Computed values

Ti3Ba2Se8 (C2/m), (110) surface plane, film thickness 13.2 Å by HSE06 => ionisation energy 5.03 eV
TaRbSBr4 (C2), neutral Br-on-S antisite defect (BrS), 28-atom supercell, elemental reference states by SevenNet-l3i5+D3(BJ) (machine-learned potential) => ΔE_f -0.24 eV
alpha-HoSF by PBEsol+SOC => maximum local spin moment 3.650 μB, max. abs. orbital moment on a single atom 3.494 μB
PdNiF6 (R-3), (11-20) surface, 9.8 Å film by r2SCAN+rVV10 => total magnetic moment per atom 0.25 μB/atom
ordered W0.6875Mo0.3125 (Pm), neutral vacant W site (VW) (site 1 of 8), W-rich environment, 32 atoms per supercell by r2SCAN (remark: doubtful) => ΔE_f 3.59 eV
TiZrSi2Se2 (P4mm), neutral Si-on-Se antisite defect (SiSe) (4-fold site), 24-atom supercell, elemental reference states by r2SCAN => ΔE_f 2.26 eV
Y2BiTe (R-3m), S substituting for Te, 1 in 7 by HSE06 => D(E) averaged from about 0.4 eV below to about 0.4 eV above E_F 0.312 states/eV per atom
SnIn6Ag12 (R-3), neutral vacant In site (VIn), 38-atom supercell, elemental reference states by HSE06 (remark: doubtful: it includes the strain energy of another functional's geometry) => ΔE_f 0.12 eV
ordered Ta0.5Nb2.5W (I4/mmm) by PBEsol => compression modulus 214 GPa
ScGa5N6 (C2/m) by HSE06 => V/N 9.7 Å³/atom
Ga3IrSc3 (C2/m), Al-for-Ga substitution (AlGa) (next to 1 Ga and 3 Ir), 1 out of 18 by r2SCAN => substitution energy -0.10 eV
antimony selenide (P21/m), Br-for-Se substitution (BrSe) (site 3 of 3), 1 out of 24 by HSE06 (remark: doubtful: it includes the strain energy of another functional's geometry) => substitution energy -0.22 eV
Ca2AuGa (Amm2), (010) surface, 4.1 Å film by HSE06 (remark: doubtful) => D(E) averaged from about 0.2 eV below to about 0.2 eV above E_F 0.475 states/eV per atom
Ti8Nb (I4/mmm), (001) surface, 6.0 Å film by PBEsol => calculated electronic band gap 0.00 eV
Ti2CN (P-1) by MS-PBEl => D(E) averaged from about 0.4 eV below to about 0.4 eV above E_F 0.302 states/eV per atom
Ga5Ba3 (P63/mmc), Y-for-Ba substitution (YBa) (18-fold site), 1 out of 12 by r2SCAN => D(E) averaged from about 0.4 eV below to about 0.4 eV above E_F 0.399 states/eV per atom
Ag6Ba2As5 (I4/mmm), (101) surface plane, film thickness 8.9 Å by BEEF-vdW => workfunction 4.36 eV
VRb2Br6 (Fm-3m) by HLE17 => D(E) averaged from about 0.4 eV below to about 0.4 eV above E_F 0.688 states/eV per atom, spin polarization around the Fermi energy 75.32 %, maximum local spin moment 1.536 μB
InNi8 (I4/mmm) by BEEF-vdW (remark: doubtful: it includes the strain energy of another functional's geometry) => E_f 0.02 eV atom⁻¹
AuIrTi4 (P4/mmm) by optPBE-vdW => D(E) averaged from about 0.4 eV below to about 0.4 eV above E_F 0.657 states/eV per atom
MgZn2O3 (Amm2), neutral Mg-on-Zn antisite (site 4 of 4), 24-atom cell, from the pure elements by MS-PBEl (remark: doubtful: it includes the strain energy of another functional's geometry) => ΔE_f -2.79 eV
AuCu3V2 (Pm) by PET-OMat-S (machine-learned potential) => V/N 13.4 Å³/atom
Cu2Sb3 (R-3c), (10-11) surface plane, film thickness 11.2 Å by r2SCAN => D(E) averaged from about 0.2 eV below to about 0.2 eV above E_F 0.386 states/eV per atom
ZnCu2Sr2 (Immm), (100) surface plane, film thickness 6.3 Å by r2SCAN+SOC => workfunction 2.62 eV